Simulation summary

When HgPbTe2 in C2/m, monoclinic is calculated with HSE06 hybrid DFT, the theoretical band gap is 0.00 eV. We ran HISS on Cr10WMn in P-1, triclinic and found that its theoretical band gap is 0.00 eV. We ran r2SCAN+SOC on SrCaPd2In4Si2 in C2 and found that its theoretical band gap is 0.00 eV. We ran r2SCAN meta-GGA on MnCd2O3 in P-3m1, trigonal and found that its theoretical band gap is 0.00 eV. We ran HSE06 hybrid DFT on Ti5NbCo6 in Immm and found that its theoretical band gap is 0.00 eV. We ran GGA-PBEsol on MgTiTe2 in P63/mmc (remark: doubtful: the gap is so narrow that the bands may be crossed or inverted) and found that its theoretical band gap is 0.04 eV. When Co8P8Te5Se3 in P1, triclinic is calculated with GW (G0W0 from PBEsol), the theoretical band gap is 0.83 eV. We ran HSEsol on Li2BaSnSTeSe2 in Cm and found that its theoretical band gap is 2.21 eV. When Ni4Ir3W in I4/mmm, tetragonal (at the lattice parameters of WCo3Ni4) is calculated with OFR2, the theoretical band gap is 0.00 eV. When Rb4CuAgP2 in C2/m (C2/m order with 33% unlike pairs) is calculated with HSE06 hybrid DFT, the theoretical band gap is 1.82 eV. When Mg2GeSe4 in Fd-3m, cubic (biaxial ε_∥ = +1.5%, (001) plane) is calculated with mBEEF, the theoretical band gap is 0.00 eV. As measured, unstrained Mg2GeSe4 (orthorhombic, Pnma) has a band gap of 2.02 eV (single crystal). When Mn4N in Pm-3m is calculated with MS-PBEl, the theoretical band gap is 0.00 eV.